Ru3CoRh2Al6 in #65 by r²SCAN+rVV10 -> density of states within about 0.4 eV of the Fermi level 0.432 states/eV per atom